DFT results

[RPA@r2SCAN] LiTiRhPb (space group F-43m): ΔEf = -0.47 eV/atom
[DFT-HSE06] Fe5Ni6Si (space group C2/m) (remark: doubtful: it includes the strain energy of another functional's geometry): ΔEf = -0.25 eV/atom
[DFT-PBEsol] Ti5Ir (space group P4/mmm): ΔEf = -0.31 eV/atom
[RPA@r2SCAN] Ba2CaSe3 (space group P-3m1): ΔEf = -2.32 eV/atom
[DFT-r2SCAN] YPtPdIn (space group P63mc): ΔEf = -1.00 eV/atom
[rev-vdW-DF2] In4TeSe2S (space group P3m1): ΔEf = -0.44 eV/atom
[DFT-r2SCAN] Cu2InGaS4 (space group I-42m): ΔEf = -0.68 eV/atom
[DFT-HSE06] CsLaCdTe3 (space group Cmcm): ΔEf = -1.35 eV/atom
[rSCAN] Sr2Ca2Sb2Te (space group I4/mmm): ΔEf = -1.14 eV/atom
[SCAN] Y2TaNbSi2 (space group P-4m2): ΔEf = -0.66 eV/atom
[rVV10] C12H12Cl4N2Pd (space group P-1): ΔEf = -0.26 eV/atom
[SCAN] KTlCdHfS4 (space group I222) (remark: doubtful: it includes the strain energy of another functional's geometry): ΔEf = -1.19 eV/atom
[vdW-DF3-opt2] SnSi5N8 (space group I-4): ΔEf = -0.88 eV/atom
[DFT-r2SCAN] Nb3VAu2 (space group P-1): ΔEf = -0.11 eV/atom
[DFT-PBEsol] EuCu2Al (space group R-3m): ΔEf = -0.27 eV/atom
[rMS-RPBEl] Rb2ZnHgF6 (space group Fm-3m): ΔEf = -2.07 eV/atom
[BEEF-vdW] Ga3AlBAs5 (space group R3m): ΔEf = -0.17 eV/atom
[revTPSS] Sn2Ge3Se5 (space group Immm) (remark: doubtful: it includes the strain energy of another functional's geometry): ΔEf = -0.33 eV/atom
[RPA@r2SCAN] Nb2WMo (space group P4/mmm): ΔEf = -0.07 eV/atom
[DFT-r2SCAN] Cs2MnF4 (space group I4/mmm): ΔEf = -2.98 eV/atom
[HSE06+D3(BJ)] LaIBr (space group P21/m): ΔEf = -2.00 eV/atom
[DFT-PBEsol] In4AlAs5 (space group Cm): ΔEf = -0.24 eV/atom
[DFT (LDA)] Hf3ZrS5Se3 (space group P3m1) (remark: doubtful: it includes the strain energy of another functional's geometry): ΔEf = -1.57 eV/atom
[DFT-HSE06] Ti5In3 (space group Cmmm): ΔEf = -0.14 eV/atom
[rMS-RPBEl] La2V2Si3 (space group C2/m) (remark: doubtful: it includes the strain energy of another functional's geometry): ΔEf = -0.28 eV/atom
[r2SCAN+D3(BJ)] V4Se7S (space group P3m1), spins ferromagnetic: ΔEf = -0.87 eV/atom
[BLYP] Ge6Si3C (space group I-4m2) (remark: doubtful: it includes the strain energy of another functional's geometry): ΔEf = 0.32 eV/atom
[LAK] Bi2RuFeO6 (space group Cm) (remark: doubtful: it includes the strain energy of another functional's geometry): ΔEf = -1.33 eV/atom
[revTPSS] Hf2MoPb (space group P4/mmm): ΔEf = -0.12 eV/atom
[DFT-PBEsol] NbRu2Ni3Al4 (space group P4mm): ΔEf = -0.58 eV/atom
[DFT-PBEsol] Sc2Ti2BiSb (space group Cmmm): ΔEf = -0.61 eV/atom
[SOGGA] Pt4CoRhCu8 (space group P2/m) (remark: doubtful: it includes the strain energy of another functional's geometry): ΔEf = -0.03 eV/atom